DFT results

With DFT-r2SCAN, we obtain for NbSi23O48 (space group P1) an atomic volume of 13.1 A^3/atom. With r2SCAN+rVV10, we obtain for HgSnBi2 (space group Pmmn) a degree of elongation of the equilibrium particle shape of 1.07, a particle flatness (Wulff model) of 1.071, a Wulff area ratio A_{hkl}/A_total for the dominant form of 17 %, a weighted surface energy γ̄ (Wulff shape) of 0.50 J m-2, a nanoparticle formation energy (size 5 nm) of 0.207 eV atom⁻¹ and an equilibrium morphology sphericity of 0.96. With a search for hops corrected in HSE06 (with a learned potential, which alone relaxed some or all structures), we obtain for iron(II) titanate (space group Cc) a lowest barrier to long-range interstitial H migration with the HSE06 hybrid functional of 0.471 eV. Calculations on the (110) surface plane of alpha-cerium with DFT-r2SCAN yield a workfunction of 2.98 eV. Measurements on Ce (fcc, Fm-3m) find a work function of 2.9 eV. With DFT-r2SCAN, we obtain for the (010) surface plane of CrSn15O32 (space group Fmmm) a surface energy γ of 1.37 J m-2. Calculations on K2SrP4O12 (space group I-4) with DFT-HSE06 yield a calculated smallest valence-to-conduction band separation at the same k-point of 7.70 eV. With the study of adsorption in HSE06+D4 (starting from r2SCAN's structures), we obtain for the (11-20) surface plane of wurtzite magnesium telluride (space group P6_3mc) a H adsorption energy (HSE06+D4) of 1.64 eV. With r2SCAN+rVV10, we obtain for MgPdZn2 (space group I4/mmm) an enthalpy of formation of -0.43 eV atom⁻¹. With r2SCAN+rVV10, we obtain for CuGa3As2Te2 (space group P-4m2) an enthalpy of formation of -0.36 eV atom⁻¹. Calculations on Ca7CdNb16O32 (space group Cm) (carriers: electrons) with DFT-HSE06 yield a smallest vertical energy difference, up to 5 eV, between the electron band and the next band near the conduction band edge in HSE06 of 0.55 eV. With r2SCAN+rVV10, we obtain for BiSbS3 (space group Pnma) an enthalpy of formation of -0.38 eV atom⁻¹. Calculations on Ta3Ga (space group P4_2/n) with DFT-r2SCAN yield a minimum swap energy ΔE_swap over pairs of unlike atoms of 2.55 eV. Calculations on defect chalcopyrite mercury gallium selenide with G₀W₀@r2SCAN yield a calculated G0W0 band gap of 2.13 eV. In experiments on it, the band gap is 1.95 eV (300 K, unpolarized, optical absorption). Calculations on Au3HfTe4 (space group P-43m) with DFT-r2SCAN yield a calculated E_gap of 0.00 eV. With DFT-r2SCAN, we obtain for LaRh3Zn2 (space group P6/mmm) an enthalpy of formation of -0.59 eV atom⁻¹. Calculations on the (10-1) surface plane of Mg16Hf7TaO32 (space group C2/m) with DFT-r2SCAN yield a surface energy γ of 1.05 J m-2. Calculations on SrInBi2 (space group P4/mmm) with r2SCAN+rVV10 yield a calculated E_gap of 0.00 eV. With DFT-r2SCAN, we obtain for CaTiGeO5 (space group C2/c) a mass per unit volume of 4.12 g/cm3, an E_compound − E_competing phases of -11 meV atom⁻¹ and a cohesive energy (E_coh) of 5.94 eV atom⁻¹. Calculations on the (101) surface of Nb5Ge4 (space group Pnma) with DFT-r2SCAN yield a surface energy γ of 1.52 J m-2. With DFT-r2SCAN, we obtain for the (100) surface plane of Ba3Nb4O12 (space group Im-3m) a r2SCAN molecular adsorption energy of CH4 of -0.20 eV. With DFT (LDA), we obtain for Nb3N (space group Pnma) a shear modulus G of 97 GPa and a Young's modulus (Y) of 255 GPa. Calculations on Cr8Ru (space group I4/mmm) with DFT-PBEsol yield a calculated E_gap of 0.00 eV. Calculations on Bi5Ga2O12 (space group C2/m) with DFT-r2SCAN (remark: the magnetic order is undecided) yield a total magnetic moment per atom of 0.05 μ_B/atom. With DFT-r2SCAN, we obtain for Fe5Ga3Ge2 (space group Cmcm) a mass per unit volume of 7.64 g/cm3, an E_compound − E_competing phases of 45 meV atom⁻¹, a cohesive energy (E_coh) of 4.01 eV atom⁻¹ and a DOS at the Fermi level of 0.36 per eV per atom.